First-principles data

Ta2Nb2AsBi3 (Pmm2, No. 25) by PBEsol -> lowest optical phonon frequency at Γ (imaginary shown as negative) 39.47 cm-1
VCu2RbS4 (Ama2, No. 40), +6.75% shear strain between [100] and [010] by PBEsol -> lowest optical phonon frequency at Γ (imaginary shown as negative) 48.54 cm-1